Simulation summary

DFT-PBEsol predicts that ZrWIr6 [P4/mmm] has a formation energy per atom of -0.56 eV per atom.

MACE-MPA-0 (machine-learned potential) predicts that Ta2W2Ru [No. 139] has a formation energy per atom of -0.22 eV per atom.

MACE-MPA-0 (machine-learned potential) gives AgPdH3 [No. 194] a formation energy per atom of 0.10 eV per atom.

DFT-r2SCAN gives BaScSi [No. 129] a formation energy per atom of -0.57 eV per atom.